DFT-r2SCAN gives orthorhombic Fe2Ni (Immm, No. 71) a permittivity at 633 nm (ε1) of -2.0 and a permittivity at 633 nm (ε2) of 22.
DFT-r2SCAN predicts that SrAuSn2 (Cmcm) has a permittivity at 633 nm (ε1) of 0.97 and a permittivity at 633 nm (ε2) of 14.
DFT-r2SCAN gives orthorhombic WNi3 (Pmmn, No. 59) a permittivity at 633 nm (ε1) of 11 and a permittivity at 633 nm (ε2) of 39.
DFT-r2SCAN gives cubic Ta2Ru6B (Fm-3m, No. 225) a permittivity at 633 nm (ε1) of 21 and a permittivity at 633 nm (ε2) of 23.
DFT-r2SCAN gives tetragonal CaPd2Zn2 (I4/mmm, No. 139) a permittivity at 633 nm (ε1) of -13 and a permittivity at 633 nm (ε2) of 11.
DFT-r2SCAN predicts that cubic MgZn4Sn (F-43m, No. 216) has a permittivity at 633 nm (ε1) of -48 and a permittivity at 633 nm (ε2) of 19.
DFT-r2SCAN predicts that tetragonal BaPd2InSi (P4/nmm, No. 129) has a permittivity at 633 nm (ε1) of -6.8 and a permittivity at 633 nm (ε2) of 13.
DFT-r2SCAN gives rhombohedral LaMgAg4Zn2 (R-3m, No. 166) a permittivity at 633 nm (ε1) of -14 and a permittivity at 633 nm (ε2) of 12.
r2SCAN+rVV10 predicts that hexagonal Rb2Zn2SbAs (P-6m2, No. 187) has a permittivity at 633 nm (ε1) of 12 and a permittivity at 633 nm (ε2) of 4.5.
DFT-r2SCAN predicts that monoclinic Y2RhGa3 (Cm, No. 8) has a permittivity at 633 nm (ε1) of -2.1 and a permittivity at 633 nm (ε2) of 18.
DFT-r2SCAN predicts that tetragonal Y5PdAl4 (P4/mmm, No. 123) has a permittivity at 633 nm (ε1) of -1.9 and a permittivity at 633 nm (ε2) of 27.
DFT-r2SCAN predicts that tetragonal TaMo4Si3 (I4/mcm, No. 140) has a permittivity at 633 nm (ε1) of 0.68 and a permittivity at 633 nm (ε2) of 23.
DFT-r2SCAN predicts that cubic Zr2TcIr (Fm-3m, No. 225) has a permittivity at 633 nm (ε1) of 9.6 and a permittivity at 633 nm (ε2) of 29.
DFT-r2SCAN predicts that hexagonal LuFe2 (P6_3/mmc, No. 194) has a permittivity at 633 nm (ε1) of 1.0 and a permittivity at 633 nm (ε2) of 22.
r2SCAN+rVV10 gives tetragonal SrCuSb2 (P4/nmm, No. 129) a permittivity at 633 nm (ε1) of -1.2 and a permittivity at 633 nm (ε2) of 4.2.
DFT-r2SCAN gives WPt5 (P-62m) a permittivity at 633 nm (ε1) of -0.05 and a permittivity at 633 nm (ε2) of 34.